{"formula": "ordered Hf0.25Ti0.75N", "sg": "Cmmm, orthorhombic", "case": "(001) in-plane biaxial strain of -1%", "xc": "AM05", "density of states within about 0.2 eV of the Fermi level [states/eV per atom]": 0.406}